DFT results

| crystal | case | method | remark | result |
|---|---|---|---|---|
| reaction MoO2(acac)2* → MoO2(CH3C(O)CC(CH3)O)(acac)* + H* on Mo(110) precovered with 5.7 CH3 per nm² | 1.75 nm² cell, acac: acetylacetonate | harmonic transition-state theory on optB88-vdW//rev-vdW-DF2 | the same calculation in rev-vdW-DF2 missed its lab check on clean surfaces' barriers; may be too fast, as any rise to the separated fragments isn't counted | decadic logarithm of the forward rate coefficient in s⁻¹ at 200 °C 6.9; decadic logarithm of the forward rate coefficient in s⁻¹ at 300 °C 8.0; decadic logarithm of the forward rate coefficient in s⁻¹ at 400 °C 8.8; log₁₀ of the reaction probability per gas-surface collision at 300 °C, without blocking by the layer 0.0 |
| the reaction RhCl(PF3)2* → RhCl(PF3)* + PF3* on Rh(211) precovered with 7.9 O per nm² | 1.78 nm² cell | harmonic transition-state theory on optB88-vdW//rev-vdW-DF2 | the same calculation in rev-vdW-DF2 missed its lab check on clean surfaces' barriers; the surface itself rearranges; the layer rearranges into a higher form than its reference, and a lower one may exist; it may split as it lands; the barrier may be far too high, as the path may not begin at the reactant's lowest pose; may be too fast, as any rise to the separated fragments isn't counted | decadic logarithm of the forward rate coefficient in s⁻¹ at 200 °C 7.5; decadic logarithm of the forward rate coefficient in s⁻¹ at 300 °C 8.3; decadic logarithm of the forward rate coefficient in s⁻¹ at 400 °C 8.9 |
| the reaction Si2H6* + F* → SiH3SiH2* + HF* on Si-terminated C54-TiSi2(111) precovered with 15.4 F per nm² | 1.36 nm² cell | harmonic transition-state theory on rev-vdW-DF2 | this method missed its lab check on clean surfaces' barriers; the surface itself rearranges; the layer rearranges into a lower form than its reference; it may split as it lands; an adsorbed state may be short-lived; the layer has a lower arrangement that the search missed; may include a further rebuilding of the surface | log10 of the site-normalized forward rate constant in s⁻¹ at unit coverages, 200 °C -11.3; log10 of the site-normalized forward rate constant in s⁻¹ at unit coverages, 300 °C -7.3; log10 of the site-normalized forward rate constant in s⁻¹ at unit coverages, 400 °C -4.6 |
| reaction Cu(P(CH3)3)(Cp)* → Cu(Cp)* + P(CH3)3* on Al-terminated θ-CuAl2(001) precovered with 2.7 CH3CH(CH2)CH3 per nm² | 1.83 nm² cell | harmonic transition-state theory on r2SCAN+rVV10//rev-vdW-DF2 | the same calculation in rev-vdW-DF2 missed its lab check on clean surfaces' barriers; the surface itself rearranges; a bond is so stretched that an adsorbate may be little more than its pieces; the layer rearranges into a higher form than its reference, and a lower one may exist; the search may have missed a lower arrangement of the layer; may be too fast, as any rise to the separated fragments isn't counted | decadic logarithm of the forward rate coefficient in s⁻¹ at 200 °C 8.1; decadic logarithm of the forward rate coefficient in s⁻¹ at 300 °C 8.9; decadic logarithm of the forward rate coefficient in s⁻¹ at 400 °C 9.5 |
| transfer of one hydrogen atom from CHCCHCC* to the surface, leaving CCCHCC*, on I-modified CoAl(110) (Al/Co-terminated, 3.3 preadsorbed I/nm²) | 0.91 nm² cell | harmonic transition-state theory on rev-vdW-DF2 | this method missed its lab check on clean surfaces' barriers; the barrier may be too high, as the path starts above the reactants' lowest state | decadic logarithm of the forward rate coefficient in s⁻¹ at 200 °C 1.6; decadic logarithm of the forward rate coefficient in s⁻¹ at 300 °C 3.7; decadic logarithm of the forward rate coefficient in s⁻¹ at 400 °C 5.2; log10 of the reverse rate constant in s⁻¹ at 300 °C, per site at unit coverages 3.8 |
| Hf(NH2)F2* → Hf(HF)(NH)F* on Hf/N-terminated HfN(100) | - | harmonic transition-state theory on rev-vdW-DF2 | this method missed its lab check on barriers; no saddle, and the path may rise further | decadic logarithm of the forward rate coefficient in s⁻¹ at 200 °C -14.2; decadic logarithm of the forward rate coefficient in s⁻¹ at 300 °C -9.2; decadic logarithm of the forward rate coefficient in s⁻¹ at 400 °C -5.7; base-10 logarithm of the reverse reaction rate constant in s⁻¹ at 300 °C 8.0 |
| dissociation of adsorbed AlH2(dmap) into adsorbed AlH2 and adsorbed dmap on Ni(111) | dmap: 1-dimethylamino-2-propoxide | harmonic transition-state theory on rev-vdW-DF2 | this method missed its lab check on barriers; only an estimate, as no saddle converged; a reactant or product has no intact minimum; further bonds break past the saddle | decadic logarithm of the forward rate coefficient in s⁻¹ at 200 °C -4.0; decadic logarithm of the forward rate coefficient in s⁻¹ at 300 °C -1.1; decadic logarithm of the forward rate coefficient in s⁻¹ at 400 °C 0.9; common logarithm of the reaction probability per molecule striking the surface from the gas at 300 °C 0.0 |
| dissociation of adsorbed SiIN(C(CH3)(NCH(CH3)2))(CH(CH3)2) into adsorbed iPr-amd and adsorbed SiI on Co/Si-terminated CoSi2(110) | iPr-amd: N,N'-diisopropylacetamidinate | harmonic transition-state theory on RPBE//rev-vdW-DF2 | no saddle, as the path falls straight to the products | decadic logarithm of the forward rate coefficient in s⁻¹ at 200 °C 7.3; decadic logarithm of the forward rate coefficient in s⁻¹ at 300 °C 8.1; decadic logarithm of the forward rate coefficient in s⁻¹ at 400 °C 8.7; log10 of the reverse rate constant in s⁻¹ at 300 °C, per site at unit coverages -0.6 |